Simulation summary

When an O atom (bonded to 2 In and 2 Zn; 2.75 Å from the defect) at interstitial H (charge +1; as a hydroxyl; nearest metals Zn at 2.3 Å, In at 2.5 Å, In at 2.6 Å, Ga at 2.8 Å and Zn at 3.0 Å) in amorphous form of InGaZnO4 is calculated with r2SCAN (remark: not checked against measurements; a learned potential made the glass; without the cell's charged background, about 0.2 eV higher per unit of positive charge; with the core hole its sign may differ), the initial-state O 1s core-level binding energy shift relative to the O average in the defect-free film is -0.06 eV and the initial-state O 1s core-level binding energy shift relative to the same atom in the defect-free structure is 0.40 eV.